formula	space group	case	theory	remark	result
an isolated pair of neutral Mg and Ga atoms	-	lowest electronic state found, classical scattering by the repulsive part of the potential, Ga striking Mg at rest, by laboratory energy	scalar-relativistic r2SCAN	not checked against measurements	nuclear stopping cross section (at 387 eV) 435 eV Å²; nuclear stopping cross section (at 1161 eV) 773 eV Å²; nuclear stopping cross section (at 3869 eV) 1250 eV Å²; nuclear stopping cross section (at 11606 eV) 1720 eV Å²
the reaction Cu(P(CH3)3)(acac)(g) + 3 AlH3(N(CH3)3)(g) → CuAl2(s) + AlH2(acac)(g) + 3 N(CH3)3(g) + P(CH3)3(g) + 7/2 H2(g)	-	acac: acetylacetonate	r2SCAN+rVV10//rev-vdW-DF2	this method missed its lab check, putting depositions too far uphill	electronic reaction energy -1.85 eV; reaction free energy with each gas at 1 bar (200 °C) -4.68 eV; reaction free energy with each gas at 1 bar (300 °C) -5.22 eV; reaction free energy with each gas at 1 bar (400 °C) -5.76 eV
amorphous InGaZnO4 of low density (5.53 g/cm³)	-	O atom (bonded to 1 In and 3 Zn; 3.96 Å from the defect) at an O vacancy holding two H (charge 0; as two H on metals; the missing O was bonded to 1 Ga and 2 Zn; nearest metals Zn at 1.7 Å, Ga at 2.2 Å, Zn at 2.6 Å, Zn at 3.3 Å and Ga at 3.7 Å)	DFT-r2SCAN	such values missed their lab check; a learned potential made the glass; includes a lasting rearrangement of the glass	quadrupole coupling C_Q of ¹⁷O 1.89 MHz; field-gradient asymmetry η 0.58
reaction H2* + O* → OH* + H* on Mo(111)	-	-	RPBE//rev-vdW-DF2	-	activation barrier from the separately adsorbed reactants 0.29 eV
N on O's site in amorphous In-Ga-Zn oxide (In:Ga:Zn = 1:4:1)	-	at an O site originally bonded to Zn at 1.96 Å, Zn at 1.98 Å, Ga at 2.02 Å, In at 2.17 Å, Fermi level at the conduction band minimum, against ½N2 and ½O2	DFT-r2SCAN	a learned potential made the glass; not checked against measurements, and a related check on crystals missed; a single hole may be bound too weakly; one site in one model	formation energy (charge 0) 4.74 eV
Ti5Si3 (pentatitanium trisilicide)	P63/mcm, no. 193	solute Al atoms, rich limits from the elemental reference phases or the onset of spontaneous vacancy formation, neglecting secondary compound phases	DFT-r2SCAN	this method missed its lab check	equilibrium activation energy of diffusion by Ti vacancies, from its most stable site (Ti-rich) 7.37 eV; equilibrium activation energy of diffusion by Ti vacancies, from its most stable site (Si-rich) 4.03 eV
Hf⁺ + F⁻ ion-pair channel in gas-phase electron–HfF collisions	-	-	ωB97M-V//ωB97X-D3(BJ)	not checked against measurements; includes a large, rough spin-orbit shift; spin-contaminated; an atom's spin-orbit lowering may be too small	thermochemical threshold energy at 0 K 9.99 eV
Fe–Ge pair (neutral atoms, isolated)	-	lowest-lying state found, central collision (b = 0), energy in the centre-of-mass frame	scalar-relativistic PBE0	not checked against measurements	distance of closest approach (at 1 eV) 1.740 Å; distance of closest approach (at 3 eV) 1.649 Å; distance of closest approach (at 10 eV) 1.461 Å; distance of closest approach (at 30 eV) 1.246 Å; distance of closest approach (at 100 eV) 0.995 Å; distance of closest approach (at 300 eV) 0.771 Å
amorphous indium gallium zinc oxide with an atomic ratio of In:Ga:Zn = 2:3:1	-	O atom (neighbours Ga at 1.84 Å (which has 4 O), Zn at 1.92 Å (4 O), Zn at 1.98 Å (4 O); 2.78 Å from the defect) at interstitial H (charge -1; as H on metal; nearest metals Zn at 1.6 Å, Ga at 2.6 Å, Ga at 2.7 Å, Ga at 3.1 Å and Ga at 3.1 Å)	LAK ΔSCF on r2SCAN geometries	not checked against measurements; a learned potential made the glass; usually not the lowest form at this charge; without the cell's charged background, about 0.2 eV higher per unit of positive charge	core-level O 1s binding-energy shift (relative to its element's mean in the defect-free film) -0.08 eV
gas-phase reaction V(NEt2)4 → V(NEt2)3 + NEt2	-	-	PBE0-D3(BJ)	-	V-N distance to the leaving ligand in the reactant 1.863 Å; total Wiberg-Mayer bond order to the leaving ligand 0.93; relaxed force constant of the bond that breaks 311 N/m; Bader charge on the leaving ligand in the reactant -0.49 e; electronic dissociation energy to unrelaxed fragments 329 kJ/mol
corundum (aluminium oxide)	-	Al vacancy complexed with an interstitial H atom, charge -1, spin 1/2, about C1 symmetry, nucleus: Al with 6 O at 1.84 to 1.99 Å, 1.87 Å from the atom with the most spin	PBEsol on HSE06 geometries	the isotropic part lacks core polarization	isotropic ²⁷Al hyperfine coupling a -15.0 MHz; axial ²⁷Al hyperfine coupling b (A∥ = a + 2b) 0.89 MHz
SiHF adsorbed on Ni/Si-terminated NiSi(010) (axes b < a < c)	-	-	rev-vdW-DF2	-	net Bader charge on the adsorbate -0.12 e; work function change on adsorption (one adsorbate per 1.16 nm²) 0.21 eV; highest harmonic wavenumber of the adsorbate 1520 cm-1
gaseous AgMe	-	name: methylsilver	r2SCAN-D4//ωB97X-D3(BJ)	not checked against measurements	vertical ionization energy 8.50 eV; adiabatic ionization energy 8.26 eV; vertical electron affinity 0.52 eV; adiabatic electron affinity 0.58 eV; anion vertical detachment energy 0.60 eV
gaseous PCl3	-	name: phosphorus trichloride	r2SCAN-D4//ωB97X-D3(BJ)	this method's mean absolute error is over its lab check's limit	vertical ionization energy 10.14 eV
Si(100)-(2×1):H (one H on each dimer atom) with 0.8 H per nm² replaced by F	-	1.18 nm² surface cell	r2SCAN+rVV10	-	mean Bader charge before the modification (surface Si bonded to 1 F of the added atoms) 0.68 e; mean Bader charge after the modification (surface Si bonded to 1 F of the added atoms) 0.81 e; mean length of the intact back bonds to Si before the modification (surface Si bonded to 1 F of the added atoms) 2.373 Å; mean length of the intact back bonds to Si after the modification (surface Si bonded to 1 F of the added atoms) 2.374 Å
OH⁺ + Au + 2e⁻ fragmentation channel of gas-phase Au(OH) under electron ionization	-	-	ωB97M-V//ωB97X-D3(BJ)	not checked against measurements	thermochemical threshold energy at 0 K 15.29 eV
α-quartz germanium oxide	-	interstitial H atom, minimum-energy configuration at every charge state	DFT-HSE06	not checked against measurements	change in formation energy at a hydrostatic volume change of -1.5% (charge +1, Fermi level at the valence band top) -4 meV; change in formation energy at a hydrostatic volume change of +1.5% (charge +1, Fermi level at the valence band top) 4 meV; change in formation energy at -2% biaxial strain in the (001) plane (charge +1, Fermi level at the valence band top) -16 meV; change in formation energy at +2% biaxial strain in the (001) plane (charge +1, Fermi level at the valence band top) 29 meV; change in formation energy at -1% strain under uniaxial stress along [100] in the most favourable orientation (charge +1, Fermi level at the valence band top) -18 meV; change in formation energy at +1% strain under uniaxial stress along [100] in the most favourable orientation (charge +1, Fermi level at the valence band top) -9 meV
[BiCl(H2O)7]²⁺ complex in water	-	DD-8 geometry, singlet	B3LYP-D4/C-PCM with no outer waters	-	bond length from Bi to Cl 2.633 Å; shortest bond length from Bi to water 2.503 Å; longest bond length from Bi to water 2.683 Å
aqueous conversion of [Sn(SO4)(H2O)3] (distorted seesaw, singlet, ligand bound by 1 sulfuryl O) to [Sn(SO4)(H2O)2] (trigonal pyramidal, singlet, ligand bound by 1 sulfuryl O)	-	balanced by liquid water; ligand, in any protonation state: sulfate	r2SCAN-D4/SMD//B3LYP-D4 with no outer waters	not checked against measurements	standard Gibbs energy change at 25 °C 2.9 kJ/mol
amorphous In-Ga-Zn oxide (In:Ga:Zn = 2:1:2)	-	In atom (bonded to 5 O; 2.99 Å from the defect) at interstitial H (charge -1; as H on metal; nearest metals Ga at 1.7 Å, In at 1.9 Å, In at 3.0 Å, Ga at 3.0 Å and In at 3.2 Å)	LAK on r2SCAN geometries	such values missed their lab check, which had only other elements; a learned potential made the glass; usually not the lowest form at this charge	quadrupole coupling C_Q of ¹¹⁵In 162 MHz
gas-phase dissociative ionization e⁻ + RhCp(cod) → Rh(cod)⁺ + Cp + 2 e⁻	-	cod: 1,5-cyclooctadiene	B2GP-PLYP-D3(BJ)//ωB97X-D3(BJ)	not checked against measurements	thermochemical threshold energy at 0 K 10.25 eV
amorphous Si3N4 with 4.3 NH2 and 4.3 NH per nm²	-	(2,4-dimethylpentadienyl)(ethylcyclopentadienyl)ruthenium adsorbed on a full inhibitor layer of acetic acid (bound by AcOH + NH2* → C2H3O2* + NH3; 4.3 per nm²), less one molecule per cell,, 1.16 nm² cell	rev-vdW-DF2//r2SCAN+rVV10	not checked against measurements; one patch of a glass that a learned potential made; the slab has a lower form	molecular adsorption energy (negative if bound) -0.91 eV
methylated amorphous SiO2 (a model of SiOCH), with 2.8 Si-CH3 and 1.4 OH per nm²	-	reaction O-H* + Ru(tmm)(CO)3 → O-Ru(CO)3(tmm·H)* (Ru(tmm)(CO)3 = tricarbonyl(trimethylenemethane)ruthenium), 1.45 nm² cell	r2SCAN+rVV10	this method missed its lab check on barriers; one patch of a glass that a learned potential made; the saddle may be that of another motion; the slab may have a lower form	activation barrier (from the adsorbed state) 1.07 eV; transition-state energy (relative to the separated reactants) 0.46 eV
hydrogenated amorphous silicon carbonitride (SiCN:H) with 39% H (modelled as Si36N22C28H54)	-	reaction Si-CH3 + CH3OH → Si-OCH3 + CH4 of one molecule with one Si-CH3 bond, mean over 3 typical bonds	r2SCAN on r2SCAN+rVV10 geometries	barely checked against measurements; the glass is a bond-switching model; probably about 0.2 eV too low, to judge by coupled cluster on molecules	transition-state energy (relative to the free gas and the empty glass) 2.14 eV; activation barrier (from the molecule's lowest state beside the bond) 2.44 eV